Simulation summary

Compound & Case & Functional & Remark & Energy of the heaped or upright form less the flat-lying form [eV] \\
\hline
Mn4 cluster adsorbed on clean ZrN(100) & unreacted adsorbed state & RPBE & the same calculation in r2SCAN+rVV10 missed its lab check; the program warned about an electronic state & 0.02 \\
a 4-atom Sb cluster on Ag(111) & unreacted with the surface & r²SCAN+rVV10 & this method missed its lab check & 1.67 \\